Simulation summary

1. Ga$_{2}$SeTe (space group P$\bar{3}$m1), two-dimensional structure, 4 layers: LDA E$_{vac}$ − E$_{VBM}$ 4.71 eV
2. IrRhAl2 (space group P4/mmm): r2SCAN unit-cell parameter a 2.984 Å, unit-cell edge length c 5.977 Å, theoretical density 10.89 g/cc, mean nearest-neighbour distance 2.581 Å, minimum interatomic distance 2.576 Å
3. AlO$_{3}$Y (space group R32), substitutional Ge impurity at the Al site, 1 in 8: r2SCAN calculated largest energy gap near the Fermi level 2.055 eV, calculated E$_{gap}$ (HOMO-LUMO) 0.744 eV
4. Ba6N2BiAs (space group Fm-3m): PBEsol (remark: doubtful: the cell and its end members may not have kept one structure) energy of mixing ΔE$_{mix}$ (reference states: Ba$_{3}$NBi and Ba$_{3}$NAs, both in space group Pm$\bar{3}$m) 5.292 meV/atom
5. Ge3Si3N8 (space group P-6), neutral N vacancy (next to 3 Si), 28-atom cell, from the pure elements: PET-OMat-S (machine-learned potential) E$_{f}$ 4.51 eV
6. GePt$_{2}$Si (space group Pmc2$_{1}$), (010) facet, 18.1 Å film: rev-vdW-DF2 γ$_{surf}$ 1.88 J m-2
7. MoSe$_{4}$Ta (space group P$\bar{6}$m2), substitutional Bi impurity at the Se site (next to 3 Ta), 1 in 16: optB86b-vdW (remark: doubtful: it includes the strain energy of another functional's geometry) ΔE$_{sub}$ 1.81 eV
8. AuIn$_{3}$Sn (space group Cm): MACE-MPA-0 (machine-learned potential) compression modulus 38 GPa
9. Ir3RuSe8 (space group R-3): LDA (remark: doubtful) mean density of states in a window of roughly ±0.4 eV centred on E$_{F}$ 0.615 states/eV per atom
10. Ge$_{2}$LaTi (space group Cmcm), (001) facet, 4.1 Å film: PBE mean density of states in a window of roughly ±0.2 eV centred on E$_{F}$ 1.317 states/eV per atom
11. AlIn3As4 (space group P-43m), Zn substituting for Al, 1 in 4: PBE (remark: doubtful) ΔE$_{sub}$ 0.91 eV
12. GeO$_{8}$SiZr$_{2}$ (space group I$\bar{4}$): B3LYP calculated band-gap energy 6.24 eV
13. NaCuAs (space group P63/mmc): PBE ΔH$_{f}$ -0.21 eV/atom
14. S$_{2}$Se$_{4}$Zr$_{3}$ (space group R3), substitutional Br impurity at the S site (site 2 of 2), 1 in 8: r2SCAN+D3(BJ)-ATM (remark: doubtful) ΔE$_{sub}$ 0.08 eV
15. tetragonal GeO$_{2}$, (001) facet, 5.8 Å film: PBEsol mean nearest-neighbour distance 1.799 Å, height difference between the highest and lowest nuclei in the film 5.740 Å, minimum interatomic distance 1.798 Å
16. Ba$_{2}$CoH$_{6}$O$_{6}$ (space group P2$_{1}$/c): PBE largest local magnetic moment (spin contribution) 2.436 Bohr magnetons
17. AlNbO$_{6}$Pb$_{2}$ (space group Pm), neutral Nb-on-Pb antisite defect, 30-atom cell, from the pure elements: PBEsol E$_{f}$ 0.79 eV
18. MoN$_{2}$Nb (space group P$\bar{6}$m2): PBE (remark: doubtful: it includes the strain energy of another functional's geometry) ΔH$_{f}$ -0.72 eV/atom
19. SSb$_{8}$Se$_{5}$Te$_{6}$ (space group P1): PBE+D3(BJ) ΔH$_{f}$ -0.17 eV/atom
20. CrCsF$_{4}$ (space group P$\bar{6}$2m): PBEsol theoretical density 4.254 g/cc, mean nearest-neighbour distance 2.088 Å, unit-cell parameter a 9.551 Å, unit-cell edge length c 3.867 Å, mean nearest-neighbour (NN) distance of chromium for a coordination number of 6 1.909 Å; vs lab value: a = 9.619, c = 3.847 Å (powder, 298 K, X-ray Rietveld)
21. CdS (space group P6$_{3}$/mmc), (11$\bar{2}$0) facet, 3.8 Å film: PET-OMAD-S (machine-learned potential) γ$_{surf}$ 0.20 J m-2
22. TaNbC (space group P3m1): PBE unit-cell parameter a 3.128 Å, unit-cell edge length c 4.972 Å, theoretical density 11.27 g/cc, mean nearest-neighbour distance 2.195 Å, minimum interatomic distance 2.194 Å
23. O$_{2}$V(R): AM05 net magnetic moment μ 0.33 μB per atom
24. α-B$_{2}$Mo, substitutional O impurity at the B site, 1 in 16: r2SCAN unit-cell parameter a 3.043 Å, unit-cell edge length c 3.343 Å, ⟨d$_{NN}$⟩ (dopant site, 3-fold coordination) 1.782 Å, ΔV/V (per-atom volumes) 2.042 %
25. MoSeTe (space group R3m), sheet, 4 layers: r2SCAN (remark: doubtful) E$_{vac}$ − E$_{F}$ 5.61 eV
26. Cd$_{2}$SSe (space group P4/mmm): PBE average volume per atom 22.3 Å³ per atom
27. diamond cubic Si, neutral Si interstitial, 54-atom cell, from the pure elements: MACE-MPA-0 (machine-learned potential) E$_{f}$ 2.94 eV
28. HfTiTe4 (space group P-3m1), neutral Te vacancy (next to 3 Hf), 24-atom cell, from the pure elements: MACE-MPA-0 (machine-learned potential) (remark: doubtful: it includes the strain energy of another functional's geometry) E$_{f}$ 2.36 eV
29. Li3Sc (space group Pm-3m): PBEsol (remark: doubtful: the cell and its end members may not have kept one structure) ΔH$_{mix}$ from the Fm$\bar{3}$m end members Sc and Li 262.0 meV/atom
30. AlAs$_{5}$Ga$_{2}$In$_{2}$ (space group P1): LDA average volume per atom 24.5 Å³ per atom
31. low cristobalite (O$_{2}$Si), (001) facet, 7.1 Å film: HSE06@PBE electron affinity (EA) 4.07 eV; vs lab value: O2Si (phase not stated): electron affinity = 0.9 eV
32. Au$_{3}$CuSn$_{4}$ (space group C2/m), (100) facet, 16.1 Å film: PET-MAD-S 1.6 (machine-learned potential) γ$_{surf}$ 0.91 J m-2